Simulation summary

* Sn2GePb5 in P3m1, trigonal: GGA-PBEsol bulk modulus K 35 GPa
* KCdCl2Br in P4/mmm, tetragonal: r²SCAN V/N 29.6 Å³/atom